Relaxed structures from a DFT study of Al(CH3)3 adsorbed on Rh(111) precovered with 1.3 hfac per nm²

They can include metastable forms and reference structures, such as a clean host or a free molecule. Learned potentials proposed many of the starting structures, and made any amorphous part.

A slab (AlC13F12H11O4Rh100), relaxed in rev-vdW-DF2 with the first 50 atoms held:
141
Lattice="13.4753 0 0 -6.7377 11.67 0 0 0 27.5" pbc="T T F"
Rh 0 1.556 6
Rh 2.695 1.556 6
Rh 5.39 1.556 6
Rh 8.085 1.556 6
Rh 10.78 1.556 6
Rh -1.347 3.89 6
Rh 1.348 3.89 6
Rh 4.043 3.89 6
Rh 6.738 3.89 6
Rh 9.433 3.89 6
Rh -2.695 6.224 6
Rh 0 6.224 6
Rh 2.695 6.224 6
Rh 5.39 6.224 6
Rh 8.085 6.224 6
Rh -4.043 8.558 6
Rh -1.347 8.558 6
Rh 1.348 8.558 6
Rh 4.043 8.558 6
Rh 6.738 8.558 6
Rh -5.39 10.892 6
Rh -2.695 10.892 6
Rh 0 10.892 6
Rh 2.695 10.892 6
Rh 5.39 10.892 6
Rh 1.348 0.778 8.2
Rh 4.043 0.778 8.2
Rh 6.738 0.778 8.2
Rh 9.433 0.778 8.2
Rh 12.128 0.778 8.2
Rh 0 3.112 8.2
Rh 2.695 3.112 8.2
Rh 5.39 3.112 8.2
Rh 8.085 3.112 8.2
Rh 10.78 3.112 8.2
Rh -1.347 5.446 8.2
Rh 1.348 5.446 8.2
Rh 4.043 5.446 8.2
Rh 6.738 5.446 8.2
Rh 9.433 5.446 8.2
Rh -2.695 7.78 8.2
Rh 0 7.78 8.2
Rh 2.695 7.78 8.2
Rh 5.39 7.78 8.2
Rh 8.085 7.78 8.2
Rh -4.043 10.114 8.2
Rh -1.347 10.114 8.2
Rh 1.348 10.114 8.2
Rh 4.043 10.114 8.2
Rh 6.738 10.114 8.2
Rh 1.349 2.333 10.342
Rh 6.738 2.328 10.344
Rh 1.333 7.005 10.344
Rh 2.695 9.346 10.344
Rh -1.338 2.322 10.385
Rh 4.021 2.317 10.4
Rh 9.436 2.334 10.375
Rh -0.014 4.678 10.355
Rh 2.698 4.674 10.35
Rh 5.397 4.66 10.363
Rh 8.086 4.663 10.353
Rh 10.763 4.66 10.373
Rh -1.38 7.003 10.415
Rh 4.067 6.997 10.391
Rh 6.739 7.018 10.37
Rh 9.421 6.988 10.387
Rh -2.691 9.336 10.359
Rh -0.014 9.335 10.4
Rh 5.386 9.347 10.369
Rh 8.074 9.334 10.377
Rh -4.04 11.664 10.358
Rh -1.337 11.658 10.374
Rh 1.339 11.665 10.378
Rh 4.056 11.656 10.396
Rh 6.734 11.666 10.36
Rh 8.085 1.539 12.502
Rh 0.001 1.644 12.538
Rh 5.366 1.572 12.516
Rh 10.78 1.559 12.522
Rh -1.338 3.905 12.509
Rh 4.021 3.911 12.52
Rh 1.351 3.955 12.509
Rh 0.002 6.233 12.525
Rh 2.693 6.237 12.52
Rh 8.063 6.296 12.509
Rh 1.374 8.544 12.521
Rh -4.048 8.6 12.509
Rh 4.001 8.566 12.516
Rh -2.69 10.913 12.507
Rh 2.691 10.893 12.531
Rh 2.664 1.591 12.601
Rh 6.7 3.865 12.591
Rh -2.736 6.198 12.598
Rh 5.4 6.24 12.585
Rh 6.72 8.61 12.562
Rh -5.356 10.903 12.567
Rh 9.415 3.842 12.688
Rh -1.405 8.546 12.704
Rh 0.001 10.939 12.743
Rh 5.394 10.924 12.765
O 1.229 1.338 14.245
O 6.961 5.965 14.273
C 7.074 4.625 14.518
O 10.031 5.87 14.543
C -5.705 11.641 14.476
C 8.406 3.99 14.641
H -3.207 8.415 14.641
O 6.453 8.889 14.555
Al 0.123 9.193 14.555
C 9.729 4.585 14.688
C -2.103 8.495 14.738
C 6.315 11.336 14.676
H 6.06 0.742 14.782
C 5.777 10.007 14.759
C -0.08 11.486 14.83
H 8.349 3.006 15.115
H 7.654 0.059 15.23
H 12.486 0.46 15.178
F -1.455 4.107 15.266
H -1.797 7.587 15.279
F 3.871 8.686 15.35
F 4.833 4.624 15.397
H -1.993 9.388 15.384
F -3.486 11.542 15.408
F 10.574 2.5 15.611
C 10.728 3.852 15.604
C 6.098 4.209 15.631
H -0.626 10.911 15.611
C -4.792 11.211 15.633
C 4.574 9.796 15.687
F 3.709 10.846 15.696
F 6.063 2.861 15.808
F -4.835 9.889 15.882
H 1.146 7.608 16.278
C 0.76 8.637 16.32
H 1.575 9.287 16.668
F 1.579 0.18 16.774
F 6.485 4.753 16.811
F 10.566 4.277 16.878
F 5.005 9.624 16.957
H -0.05 8.671 17.065

A slab (AlC13F12H11O4Rh100), relaxed in rev-vdW-DF2 with the first 50 atoms held:
141
Lattice="13.4753 0 0 -6.7377 11.67 0 0 0 27.5" pbc="T T F"
Rh 0 1.556 6
Rh 2.695 1.556 6
Rh 5.39 1.556 6
Rh 8.085 1.556 6
Rh 10.78 1.556 6
Rh -1.347 3.89 6
Rh 1.348 3.89 6
Rh 4.043 3.89 6
Rh 6.738 3.89 6
Rh 9.433 3.89 6
Rh -2.695 6.224 6
Rh 0 6.224 6
Rh 2.695 6.224 6
Rh 5.39 6.224 6
Rh 8.085 6.224 6
Rh -4.043 8.558 6
Rh -1.347 8.558 6
Rh 1.348 8.558 6
Rh 4.043 8.558 6
Rh 6.738 8.558 6
Rh -5.39 10.892 6
Rh -2.695 10.892 6
Rh 0 10.892 6
Rh 2.695 10.892 6
Rh 5.39 10.892 6
Rh 1.348 0.778 8.2
Rh 4.043 0.778 8.2
Rh 6.738 0.778 8.2
Rh 9.433 0.778 8.2
Rh 12.128 0.778 8.2
Rh 0 3.112 8.2
Rh 2.695 3.112 8.2
Rh 5.39 3.112 8.2
Rh 8.085 3.112 8.2
Rh 10.78 3.112 8.2
Rh -1.347 5.446 8.2
Rh 1.348 5.446 8.2
Rh 4.043 5.446 8.2
Rh 6.738 5.446 8.2
Rh 9.433 5.446 8.2
Rh -2.695 7.78 8.2
Rh 0 7.78 8.2
Rh 2.695 7.78 8.2
Rh 5.39 7.78 8.2
Rh 8.085 7.78 8.2
Rh -4.043 10.114 8.2
Rh -1.347 10.114 8.2
Rh 1.348 10.114 8.2
Rh 4.043 10.114 8.2
Rh 6.738 10.114 8.2
Rh 1.354 2.331 10.344
Rh 10.771 4.672 10.347
Rh 4.046 7.005 10.347
Rh 2.695 9.351 10.34
Rh -1.333 2.317 10.38
Rh 4.025 2.315 10.392
Rh 6.73 2.342 10.368
Rh 9.432 2.321 10.357
Rh 0.004 4.675 10.355
Rh 2.706 4.664 10.364
Rh 5.392 4.665 10.356
Rh 8.066 4.66 10.372
Rh -1.347 7.016 10.365
Rh 1.364 6.99 10.384
Rh 6.73 7.005 10.412
Rh 9.401 6.989 10.389
Rh -2.696 9.335 10.355
Rh -0.011 9.34 10.397
Rh 5.392 9.345 10.369
Rh 8.078 9.321 10.398
Rh -4.042 11.661 10.362
Rh -1.342 11.665 10.374
Rh 1.331 11.663 10.381
Rh 4.056 11.652 10.393
Rh 6.739 11.661 10.364
Rh 5.365 1.546 12.506
Rh 8.092 1.557 12.518
Rh 10.78 1.575 12.517
Rh -0.007 1.65 12.54
Rh -1.365 3.912 12.513
Rh 1.33 3.944 12.507
Rh 9.449 3.873 12.511
Rh -2.694 6.176 12.501
Rh 0 6.229 12.527
Rh 5.362 6.308 12.51
Rh 1.365 8.563 12.507
Rh 3.998 8.611 12.502
Rh -2.693 10.914 12.505
Rh 2.682 10.913 12.532
Rh 2.658 1.581 12.59
Rh 4.019 3.888 12.59
Rh 8.049 6.207 12.595
Rh 2.71 6.26 12.594
Rh -4.049 8.572 12.561
Rh 6.737 8.596 12.574
Rh -5.361 10.898 12.579
Rh 6.732 3.852 12.7
Rh -1.422 8.527 12.698
Rh -0.006 10.933 12.758
Rh 5.391 10.934 12.756
O 1.209 1.334 14.245
O 4.237 5.98 14.28
H -3.79 8.365 14.417
C -2.631 8.362 14.446
C 4.381 4.638 14.517
O 7.32 5.948 14.518
Al 0.171 9.139 14.525
C -5.731 11.641 14.486
O 6.399 8.891 14.556
C 5.731 4.041 14.652
C 7.042 4.661 14.692
C 6.287 11.341 14.674
H 6.171 0.759 14.797
C 5.734 10.017 14.754
C -0.169 11.402 14.862
H -2.421 7.407 14.957
H 5.693 3.068 15.148
H -2.456 9.201 15.138
H 12.459 0.47 15.17
F 9.341 4.239 15.283
F 3.793 8.735 15.337
F 2.128 4.522 15.365
F -3.517 11.486 15.428
H 0.793 11.467 15.398
H -0.914 10.885 15.501
C 8.053 3.969 15.625
C 3.414 4.171 15.618
F 7.923 2.616 15.664
C 4.523 9.824 15.679
F 3.681 10.893 15.693
C -4.838 11.23 15.665
F 3.451 2.83 15.796
F -4.946 9.925 15.982
H 0.62 7.434 16.356
C 0.407 8.514 16.36
F 1.562 0.271 16.771
F 3.75 4.745 16.802
H 1.261 9.024 16.832
F 7.88 4.423 16.887
F 4.95 9.636 16.949
H -0.484 8.692 16.981

A slab (AlC13F12H11O4Rh100), relaxed in rev-vdW-DF2 with the first 50 atoms held:
141
Lattice="13.4753 0 0 -6.7377 11.67 0 0 0 27.5" pbc="T T F"
Rh 0 1.556 6
Rh 2.695 1.556 6
Rh 5.39 1.556 6
Rh 8.085 1.556 6
Rh 10.78 1.556 6
Rh -1.347 3.89 6
Rh 1.348 3.89 6
Rh 4.043 3.89 6
Rh 6.738 3.89 6
Rh 9.433 3.89 6
Rh -2.695 6.224 6
Rh 0 6.224 6
Rh 2.695 6.224 6
Rh 5.39 6.224 6
Rh 8.085 6.224 6
Rh -4.043 8.558 6
Rh -1.347 8.558 6
Rh 1.348 8.558 6
Rh 4.043 8.558 6
Rh 6.738 8.558 6
Rh -5.39 10.892 6
Rh -2.695 10.892 6
Rh 0 10.892 6
Rh 2.695 10.892 6
Rh 5.39 10.892 6
Rh 1.348 0.778 8.2
Rh 4.043 0.778 8.2
Rh 6.738 0.778 8.2
Rh 9.433 0.778 8.2
Rh 12.128 0.778 8.2
Rh 0 3.112 8.2
Rh 2.695 3.112 8.2
Rh 5.39 3.112 8.2
Rh 8.085 3.112 8.2
Rh 10.78 3.112 8.2
Rh -1.347 5.446 8.2
Rh 1.348 5.446 8.2
Rh 4.043 5.446 8.2
Rh 6.738 5.446 8.2
Rh 9.433 5.446 8.2
Rh -2.695 7.78 8.2
Rh 0 7.78 8.2
Rh 2.695 7.78 8.2
Rh 5.39 7.78 8.2
Rh 8.085 7.78 8.2
Rh -4.043 10.114 8.2
Rh -1.347 10.114 8.2
Rh 1.348 10.114 8.2
Rh 4.043 10.114 8.2
Rh 6.738 10.114 8.2
Rh 1.351 2.329 10.346
Rh -0.004 4.67 10.345
Rh 2.7 4.674 10.348
Rh -1.352 6.997 10.347
Rh -2.698 9.337 10.339
Rh 8.081 0.005 10.39
Rh 4.012 2.324 10.377
Rh 6.759 2.323 10.38
Rh 9.435 2.341 10.405
Rh 12.138 2.314 10.392
Rh 5.402 4.662 10.354
Rh 8.087 4.668 10.373
Rh 10.761 4.655 10.371
Rh 1.346 7.024 10.376
Rh 4.056 7.009 10.355
Rh 6.763 6.999 10.418
Rh 9.43 6.995 10.362
Rh -0.028 9.329 10.39
Rh 2.692 9.342 10.356
Rh 5.401 9.339 10.373
Rh 8.08 9.313 10.395
Rh -4.037 11.666 10.355
Rh -1.331 11.664 10.376
Rh 4.059 11.654 10.382
Rh 6.738 11.659 10.363
Rh 5.367 1.577 12.516
Rh 10.809 1.562 12.521
Rh -1.334 3.915 12.517
Rh 1.359 3.946 12.506
Rh 4.04 3.909 12.517
Rh 6.708 3.891 12.522
Rh 0.016 6.21 12.509
Rh 2.705 6.233 12.52
Rh 5.371 6.211 12.524
Rh 4.024 8.545 12.512
Rh -4.027 8.637 12.528
Rh -2.671 10.933 12.514
Rh 2.729 10.889 12.5
Rh 0.01 1.644 12.554
Rh 2.68 1.585 12.596
Rh 9.434 3.909 12.584
Rh -2.653 6.21 12.562
Rh -1.403 8.549 12.553
Rh 1.325 8.548 12.569
Rh 6.742 8.567 12.561
Rh -5.357 10.903 12.552
Rh 8.123 1.546 12.721
Rh 8.098 6.231 12.746
Rh 0.026 10.849 12.72
Rh 5.411 10.904 12.782
O 1.25 1.31 14.25
O -2.767 8.326 14.249
H 1.098 8.71 14.422
C -2.996 6.966 14.468
C 0.591 9.758 14.461
C -5.68 11.611 14.475
Al 6.527 0.92 14.554
O 9.15 4.267 14.575
O 6.5 8.858 14.557
H 9.852 1.64 14.679
C 9.016 6.701 14.653
C 6.344 11.302 14.687
C 8.759 1.466 14.774
C 8.459 5.383 14.752
C 5.811 9.969 14.764
H -0.32 9.526 15.035
H 8.446 7.52 15.11
H 1.311 10.31 15.085
H 12.52 0.42 15.204
H 8.686 0.518 15.336
F 3.873 8.673 15.344
F -3.437 11.404 15.325
H 8.403 2.314 15.379
F 6.538 4.079 15.374
F -0.793 6.907 15.417
C -2.075 6.483 15.603
C -4.747 11.169 15.615
F -2.039 5.147 15.747
C 7.267 5.191 15.7
F 6.42 6.234 15.731
C 4.64 9.729 15.723
F 3.817 10.805 15.845
F -4.865 9.867 15.929
C 5.978 0.872 16.428
H 5.082 1.495 16.562
F 1.71 0.211 16.739
H -1.021 11.517 16.73
F -2.49 7.01 16.787
F 7.727 4.989 16.959
F 5.117 9.449 16.956
H 6.768 1.247 17.095

A slab (AlC13F12H11O4Rh100), relaxed in rev-vdW-DF2 with the first 50 atoms held:
141
Lattice="13.4753 0 0 -6.7377 11.67 0 0 0 27.5" pbc="T T F"
Rh 0 1.556 6
Rh 2.695 1.556 6
Rh 5.39 1.556 6
Rh 8.085 1.556 6
Rh 10.78 1.556 6
Rh -1.347 3.89 6
Rh 1.348 3.89 6
Rh 4.043 3.89 6
Rh 6.738 3.89 6
Rh 9.433 3.89 6
Rh -2.695 6.224 6
Rh 0 6.224 6
Rh 2.695 6.224 6
Rh 5.39 6.224 6
Rh 8.085 6.224 6
Rh -4.043 8.558 6
Rh -1.347 8.558 6
Rh 1.348 8.558 6
Rh 4.043 8.558 6
Rh 6.738 8.558 6
Rh -5.39 10.892 6
Rh -2.695 10.892 6
Rh 0 10.892 6
Rh 2.695 10.892 6
Rh 5.39 10.892 6
Rh 1.348 0.778 8.2
Rh 4.043 0.778 8.2
Rh 6.738 0.778 8.2
Rh 9.433 0.778 8.2
Rh 12.128 0.778 8.2
Rh 0 3.112 8.2
Rh 2.695 3.112 8.2
Rh 5.39 3.112 8.2
Rh 8.085 3.112 8.2
Rh 10.78 3.112 8.2
Rh -1.347 5.446 8.2
Rh 1.348 5.446 8.2
Rh 4.043 5.446 8.2
Rh 6.738 5.446 8.2
Rh 9.433 5.446 8.2
Rh -2.695 7.78 8.2
Rh 0 7.78 8.2
Rh 2.695 7.78 8.2
Rh 5.39 7.78 8.2
Rh 8.085 7.78 8.2
Rh -4.043 10.114 8.2
Rh -1.347 10.114 8.2
Rh 1.348 10.114 8.2
Rh 4.043 10.114 8.2
Rh 6.738 10.114 8.2
Rh 1.347 2.33 10.345
Rh 2.696 4.673 10.347
Rh -2.704 9.33 10.349
Rh 5.385 0 10.353
Rh 8.093 0 10.354
Rh -1.334 2.318 10.388
Rh 4.013 2.322 10.394
Rh 6.736 2.337 10.352
Rh 9.441 2.342 10.385
Rh -0.007 4.669 10.352
Rh 5.395 4.674 10.351
Rh 8.087 4.674 10.37
Rh 10.761 4.656 10.369
Rh -1.354 6.996 10.352
Rh 1.343 7.008 10.354
Rh 4.056 7.011 10.358
Rh 6.763 7.001 10.425
Rh 9.43 6.996 10.364
Rh -0.032 9.323 10.396
Rh 2.695 9.338 10.356
Rh 5.402 9.337 10.378
Rh 8.078 9.31 10.401
Rh -4.049 11.662 10.355
Rh 4.067 11.653 10.392
Rh 6.738 11.659 10.362
Rh 8.072 1.541 12.522
Rh 0.002 1.645 12.549
Rh 5.385 1.565 12.521
Rh 10.785 1.553 12.522
Rh -1.341 3.91 12.518
Rh 4.037 3.912 12.521
Rh 6.706 3.875 12.511
Rh 1.358 3.95 12.51
Rh -2.652 6.206 12.55
Rh 0.025 6.234 12.516
Rh 2.702 6.239 12.521
Rh 5.37 6.215 12.527
Rh -4.024 8.628 12.538
Rh 1.332 8.567 12.522
Rh 4.005 8.555 12.521
Rh -5.362 10.901 12.55
Rh -2.662 10.941 12.511
Rh 0.011 10.912 12.526
Rh 2.682 10.899 12.528
Rh 2.672 1.588 12.597
Rh 9.437 3.875 12.582
Rh -1.366 8.571 12.604
Rh 6.74 8.564 12.578
Rh 8.104 6.211 12.741
Rh 5.4 10.911 12.762
O 1.24 1.312 14.243
O -2.796 8.276 14.247
C -3.005 6.915 14.47
C -5.691 11.616 14.472
O 9.137 4.169 14.569
O 6.441 8.87 14.57
C 8.462 5.294 14.744
C 9.012 6.619 14.664
C 6.329 11.315 14.679
C 5.77 9.995 14.76
H 8.436 7.423 15.141
H 12.505 0.446 15.176
F 6.544 3.97 15.305
F 3.825 8.709 15.306
F -3.449 11.484 15.323
F -0.793 6.88 15.395
C 7.218 5.101 15.621
F 6.357 6.132 15.573
C -2.06 6.429 15.586
C -4.743 11.167 15.597
F -2.004 5.088 15.688
C 4.542 9.808 15.666
F 3.703 10.87 15.653
F -4.799 9.846 15.835
F 1.668 0.135 16.749
F -2.479 6.913 16.782
F 7.609 4.959 16.931
F 4.944 9.621 16.94
H 7.24 8.201 17.411
H 4.339 6.729 17.526
H 4.489 4.986 17.858
C 4.64 5.992 18.286
H 8.6 7.673 18.439
C 7.511 7.84 18.415
Al 6.492 6.232 18.914
H 3.927 6.073 19.124
H 7.305 8.674 19.108
H 6.778 3.956 20.129
H 8.33 4.829 20.083
C 7.242 4.951 20.203
H 7.078 5.303 21.236

A slab (AlC13F12H11O4Rh100), relaxed in rev-vdW-DF2 with the first 50 atoms held:
141
Lattice="13.4753 0 0 -6.7377 11.67 0 0 0 30" pbc="T T F"
Rh 0 1.556 6
Rh 2.695 1.556 6
Rh 5.39 1.556 6
Rh 8.085 1.556 6
Rh 10.78 1.556 6
Rh -1.347 3.89 6
Rh 1.348 3.89 6
Rh 4.043 3.89 6
Rh 6.738 3.89 6
Rh 9.433 3.89 6
Rh -2.695 6.224 6
Rh 0 6.224 6
Rh 2.695 6.224 6
Rh 5.39 6.224 6
Rh 8.085 6.224 6
Rh -4.043 8.558 6
Rh -1.347 8.558 6
Rh 1.348 8.558 6
Rh 4.043 8.558 6
Rh 6.738 8.558 6
Rh -5.39 10.892 6
Rh -2.695 10.892 6
Rh 0 10.892 6
Rh 2.695 10.892 6
Rh 5.39 10.892 6
Rh 1.348 0.778 8.2
Rh 4.043 0.778 8.2
Rh 6.738 0.778 8.2
Rh 9.433 0.778 8.2
Rh 12.128 0.778 8.2
Rh 0 3.112 8.2
Rh 2.695 3.112 8.2
Rh 5.39 3.112 8.2
Rh 8.085 3.112 8.2
Rh 10.78 3.112 8.2
Rh -1.347 5.446 8.2
Rh 1.348 5.446 8.2
Rh 4.043 5.446 8.2
Rh 6.738 5.446 8.2
Rh 9.433 5.446 8.2
Rh -2.695 7.78 8.2
Rh 0 7.78 8.2
Rh 2.695 7.78 8.2
Rh 5.39 7.78 8.2
Rh 8.085 7.78 8.2
Rh -4.043 10.114 8.2
Rh -1.347 10.114 8.2
Rh 1.348 10.114 8.2
Rh 4.043 10.114 8.2
Rh 6.738 10.114 8.2
Rh 1.347 2.33 10.346
Rh 2.696 4.673 10.347
Rh -2.703 9.33 10.348
Rh 5.385 0.001 10.353
Rh 8.093 0.001 10.354
Rh -1.333 2.318 10.39
Rh 4.013 2.322 10.395
Rh 6.736 2.338 10.354
Rh 9.441 2.343 10.386
Rh -0.007 4.669 10.352
Rh 5.395 4.673 10.352
Rh 8.087 4.674 10.371
Rh 10.761 4.656 10.369
Rh -1.353 6.996 10.352
Rh 1.343 7.008 10.354
Rh 4.056 7.011 10.359
Rh 6.763 7 10.424
Rh 9.43 6.995 10.364
Rh -0.032 9.323 10.395
Rh 2.695 9.338 10.356
Rh 5.402 9.337 10.378
Rh 8.079 9.31 10.4
Rh -4.049 11.662 10.355
Rh 4.068 11.653 10.394
Rh 6.738 11.659 10.363
Rh 8.073 1.541 12.523
Rh 5.385 1.565 12.522
Rh 10.785 1.553 12.524
Rh -1.34 3.91 12.518
Rh 1.358 3.95 12.51
Rh 4.037 3.912 12.521
Rh 6.706 3.877 12.517
Rh -2.652 6.207 12.549
Rh 0.025 6.234 12.517
Rh 2.702 6.239 12.52
Rh 5.37 6.215 12.528
Rh -4.024 8.628 12.538
Rh 1.332 8.567 12.522
Rh 4.005 8.555 12.522
Rh -2.662 10.941 12.511
Rh 0.012 10.913 12.527
Rh 2.682 10.899 12.528
Rh 0.003 1.643 12.552
Rh 2.673 1.586 12.598
Rh 9.437 3.878 12.584
Rh -1.365 8.573 12.604
Rh 6.741 8.564 12.574
Rh -5.361 10.9 12.552
Rh 8.103 6.212 12.744
Rh 5.4 10.909 12.769
O 1.247 1.306 14.245
O -2.795 8.282 14.248
C -3.002 6.92 14.468
C -5.686 11.61 14.477
O 9.137 4.175 14.567
O 6.458 8.864 14.563
C 9.016 6.622 14.664
C 6.334 11.308 14.685
C 8.466 5.298 14.757
C 5.782 9.985 14.762
H 8.44 7.427 15.136
H 12.51 0.435 15.186
F 6.536 3.993 15.311
F 3.821 8.709 15.284
F -3.439 11.412 15.315
F -0.786 6.879 15.387
C -2.055 6.438 15.584
C -4.744 11.164 15.61
F -2.007 5.096 15.696
C 7.242 5.101 15.667
F 6.393 6.149 15.661
C 4.567 9.778 15.679
F 3.749 10.854 15.733
F -4.857 9.857 15.907
F 1.708 0.194 16.738
F -2.467 6.934 16.779
F 7.658 4.915 16.94
F 4.992 9.521 16.934
H -2.884 10.595 18.605
H -3.299 8.897 18.803
H 7.015 9.955 19.007
C -3.028 9.807 19.365
H -6.341 11.644 19.498
H -2.053 9.625 19.841
C 7.217 10.608 19.871
Al -4.462 10.308 20.614
H 6.407 10.469 20.603
C -4.089 10.557 22.526
H -3.461 11.451 22.685
H -3.517 9.711 22.941
H -4.995 10.683 23.135
